crystal & space group & case & method & remark & result \\
\hline
tetragonal Mg1 S4 Y8 & No. 87 & (101)-oriented surface, slab thickness = 11.0 Å & HSE06 hybrid DFT & - & mean density of states in a window of roughly ±0.2 eV centred on EF 0.590 states/eV per atom \\
orthorhombic Ni1 Pt3 Si6 V2 & No. 42 & - & PET-OMat-S (machine-learned potential) & - & vt (polycrystal) 2.161 km/s; elastic Debye temperature θD 290.7 K \\
As2 O3 & - & neutral oxygen-site vacancy (site 2 of 3) in a sheet, 20-atom supercell & DFT (PBEsol) & - & conduction band minimum below the vacuum level 2.69 eV \\
monoclinic Sn5 Sr1 Te6 & No. 12 & (010)-oriented surface, slab thickness = 20.2 Å & r2SCAN+rVV10 & - & calculated lowest direct bandgap 0.530 eV \\
monoclinic Mg1 S4 Se2 Zn5 & No. 8 & indium substitutional on zinc (site 4 of 5), sublattice concentration 1/10 & HSE06 hybrid DFT & - & calculated widest DOS gap near the Fermi level EF 2.175 eV; calculated energy gap between occupied and unoccupied states 0.000 eV \\
Ba2CdH6 & I4/mmm & neutral H vacancy (12-fold site), 45-atom cell, from the pure elements & r2SCAN+rVV10 & - & defect formation enthalpy ΔHf 1.17 eV \\
Ni3O8 & R-3 & S substituting for O (4-fold site), 1 in 24 & r2SCAN meta-GGA & not the ground state & substitution energy 0.76 eV \\
tetragonal O4 Sn2 Ti1 & No. 135 & gold substitutional on tin, sublattice concentration 1/8 & r2SCAN meta-GGA & - & substitution energy 2.39 eV \\
S1 Se3 Zr2 & - & two-dimensional crystal & DFT (PBEsol) & - & lattice parameter along the a axis 12.85 angstrom; cell parameter along the b axis 22.27 angstrom; separation of the outermost nuclei along the surface normal 3.196 angstrom \\
tetragonal Al1 In1 Mg6 & No. 123 & - & PET-MAD-S 1.6 (machine-learned potential) & - & Hill-averaged shear modulus GH 25.31 GPa; Young's modulus (Voigt–Reuss–Hill average) 63.71 GPa; elastic modulus C11 70.74 GPa; elastic modulus C12 30.37 GPa; elastic modulus C13 30.10 GPa; elastic modulus C33 73.23 GPa \\
monoclinic S2 Te1 & No. 5 & two-dimensional crystal, 2-layer & rev-vdW-DF2 & - & valence band maximum below the vacuum level 5.70 eV \\
tetragonal Al3 Ru4 Ti1 & No. 139 & - & optB88-vdW & - & mean density of states in a window of roughly ±0.4 eV centred on EF 0.672 states/eV per atom \\
cubic Cr1 Ir3 & No. 221 & (311)-oriented surface, slab thickness = 4.6 Å & DFT (PBEsol) & - & mean density of states in a window of roughly ±0.2 eV centred on EF 1.143 states/eV per atom; degree of spin polarisation around EF 11.12 %; maximum local spin moment 1.438 μ_B \\
Mo4S5Se2Te & Pm & sheet, 1 layer & PET-MAD-S 1.6+D3(BJ) (machine-learned potential) & - & E_f -0.80 eV/atom \\
tetragonal Fe6 Ni2 Pd1 Pt1 & No. 99 & - & BEEF-vdW & - & mean density of states in a window of roughly ±0.2 eV centred on EF 0.810 states/eV per atom; degree of spin polarisation around EF -61.95 %; maximum local spin moment 2.869 μ_B \\
rhombohedral Cl6 Hg1 Mn1 Rb2 & No. 148 & - & r2SCAN+rVV10 & not the ground state & maximum local spin moment 4.500 μ_B \\